First-principles data

tetragonal Pt-Cu-Au compound Pt₂Cu₉Au (space group P4/mmm) | r²SCAN | reflectance (450 nm) 59 % | reflectance (550 nm) 63 % | reflectance (633 nm) 68 % | reflectance (650 nm) 69 %
orthorhombic Zr-Ru-Rh-Zn compound ZrRuRhZn (space group Pmmm) | r²SCAN | reflectance (450 nm) 51 % | reflectance (550 nm) 52 % | reflectance (633 nm) 47 % | reflectance (650 nm) 46 %
monoclinic Mg-Ag-Sn compound Mg₄AgSn (space group C2/c) | r²SCAN | reflectance (450 nm) 77 % | reflectance (550 nm) 75 % | reflectance (633 nm) 75 % | reflectance (650 nm) 75 %
monoclinic nickel ruthenium phosphide NiRuP₆ (space group C2/m) | r²SCAN | reflectance (450 nm) 48 % | reflectance (550 nm) 46 % | reflectance (633 nm) 46 % | reflectance (650 nm) 46 %